Calculated properties

crystal & symmetry & method & result \\
\hline
Ag$_{2}$In$_{2}$TeS$_{3}$ & C2, #5 & r2SCAN+rVV10 & band centre from the valence band top (filled shells, Te 5s) -10.90 eV; electrons per atom (filled shells, Te 5p) 4.5; band centre from the valence band top (filled shells, Te 5p) -2.27 eV; electrons per atom (filled shells, S 3p) 4.8; band centre from the valence band top (filled shells, S 3p) -3.14 eV \\
MgMnIn2Br6 & P-1 & r2SCAN+U+rVV10 & band centre from the valence band top (filled shells, Br 4p) -2.26 eV \\
PtSnSe4 & P2/m & r2SCAN+rVV10 & band centre from the valence band top (filled shells, Se 4p) -3.13 eV \\
triclinic Ag2 Ba1 I8 Th1 & P-1 & r2SCAN+rVV10 & band centre from the valence band top (filled shells, Th 5f) -1.45 eV; electrons per atom (filled shells, I 5p) 5.4; band centre from the valence band top (filled shells, I 5p) -1.94 eV \\
NaTlZnI$_{4}$ & P2$_{1}$/m, #11 & r2SCAN+rVV10 & band centre from the valence band top (filled shells, I 5p) -1.39 eV \\
InIBr & C2 & r2SCAN+rVV10 & band centre from the valence band top (filled shells, Br 4p) -2.57 eV \\
CsCuNpS$_{3}$ & Cmcm, #63 & r2SCAN+rVV10 & band centre from the valence band top (filled shells, Np 5f) -0.78 eV; electrons per atom (filled shells, S 3p) 4.7; band centre from the valence band top (filled shells, S 3p) -2.71 eV \\
CrPSe$_{2}$S$_{2}$ & C2/m, #12 & r2SCAN+rVV10 & band centre from the valence band top (filled shells, S 3p) -2.69 eV \\
Rb$_{2}$MgZr$_{2}$Te$_{6}$ & C2/m, #12 & r2SCAN+rVV10 & band centre from the valence band top (filled shells, Te 5p) -2.25 eV \\
KLiNpBr$_{5}$ & C2/c, #15 & r2SCAN+U & band centre from the valence band top (filled shells, Br 4p) -2.39 eV \\
Au$_{2}$GeBr$_{6}$ & C2/c, #15 & r2SCAN+rVV10 & band centre from the valence band top (filled shells, Br 4p) -3.12 eV \\
Mg$_{2}$Si$_{2}$AsP$_{3}$ & C2, #5 & r2SCAN & band centre from the valence band top (filled shells, P 3p) -2.43 eV \\
La$_{6}$FeGe$_{2}$S$_{14}$ & P3, #143 & r2SCAN & band centre from the valence band top (filled shells, Ge 4s) -10.85 eV; electrons per atom (filled shells, Ge 4p) 2.1; electrons per atom (filled shells, S 3p) 4.7; band centre from the valence band top (filled shells, S 3p) -3.01 eV \\
Au2Ga2Se3S & C2 & r2SCAN & band centre from the valence band top (filled shells, Se 4p) -2.63 eV; electrons per atom (filled shells, S 3p) 4.6; band centre from the valence band top (filled shells, S 3p) -3.76 eV \\
GeTe (germanium monotelluride) & Pmmn, #59 & r2SCAN+rVV10 & band centre from the valence band top (filled shells, Te 5p) -3.29 eV \\
KIn4Br5 & I4/m & r2SCAN+rVV10 & band centre from the valence band top (filled shells, Br 4p) -2.95 eV \\
CuInI$_{4}$ & I-4, #82 & r2SCAN+rVV10 & band centre from the valence band top (filled shells, I 5p) -2.51 eV \\
Zn$_{2}$Sn$_{2}$SbAs$_{3}$ & C2, #5 & r2SCAN+rVV10 & band centre from the valence band top (filled shells, Sb 5s) -9.38 eV; electrons per atom (filled shells, Sb 5p) 3.8; band centre from the valence band top (filled shells, Sb 5p) -2.64 eV; electrons per atom (filled shells, As 4s) 1.7; band centre from the valence band top (filled shells, As 4s) -11.13 eV; electrons per atom (filled shells, As 4p) 4.0 \\
CsLi2TlBr6 & P1 & r2SCAN+rVV10 & band centre from the valence band top (filled shells, Br 4p) -1.12 eV \\
NaCuPuTe$_{3}$ & Cmcm, #63 & r2SCAN+rVV10 & band centre from the valence band top (filled shells, Te 5s) -10.62 eV; electrons per atom (filled shells, Te 5p) 4.5; band centre from the valence band top (filled shells, Te 5p) -2.17 eV \\
Pu$_{3}$SeI$_{7}$ & P3m1, #156 & r2SCAN+rVV10 & band centre from the valence band top (filled shells, I 5p) -2.21 eV \\
CrPSe$_{3}$S & C2/m, #12 & r2SCAN+rVV10 & band centre from the valence band top (filled shells, S 3p) -3.70 eV \\
K2CeI4Br2 & C2/m & r2SCAN+rVV10 & band centre from the valence band top (filled shells, I 5p) -1.23 eV; electrons per atom (filled shells, Br 4p) 5.4; band centre from the valence band top (filled shells, Br 4p) -1.85 eV \\
Tl$_{2}$YNpSe$_{4}$ & P2/m, #10 & r2SCAN+rVV10 & band centre from the valence band top (filled shells, Np 5f) -0.76 eV; electrons per atom (filled shells, Se 4p) 4.6; band centre from the valence band top (filled shells, Se 4p) -3.02 eV \\
Na$_{2}$AgAsSe$_{4}$ & I-4, #82 & r2SCAN+rVV10 & band centre from the valence band top (filled shells, Se 4p) -2.57 eV \\
monoclinic Cs1 I4 In1 & P21/c & r2SCAN+rVV10 & band centre from the valence band top (filled shells, I 5p) -1.37 eV \\
AgCuP$_{2}$S$_{6}$ & C2/c, #15 & r2SCAN & band centre from the valence band top (filled shells, S 3p) -3.28 eV \\
Tl$_{2}$YAcS$_{4}$ & P2/m, #10 & r2SCAN+rVV10 & band centre from the valence band top (filled shells, Ac 5f) -3.19 eV; electrons per atom (filled shells, S 3p) 4.7; band centre from the valence band top (filled shells, S 3p) -2.26 eV \\
Rb$_{2}$SnTe$_{2}$ & Cmc2$_{1}$, #36 & r2SCAN+rVV10 & band centre from the valence band top (filled shells, Te 5s) -10.18 eV; electrons per atom (filled shells, Te 5p) 4.8; band centre from the valence band top (filled shells, Te 5p) -1.41 eV \\
In$_{2}$SeS$_{2}$ & P-3m1, #164 & r2SCAN+rVV10 & band centre from the valence band top (filled shells, S 3p) -2.06 eV \\
Tl$_{2}$PdCl$_{4}$ & P4/mmm, #123 & r2SCAN+rVV10 & band centre from the valence band top (filled shells, Cl 3p) -3.02 eV \\
RbTeS$_{3}$ & P-1, #2 & r2SCAN+rVV10 & band centre from the valence band top (filled shells, S 3p) -2.27 eV \\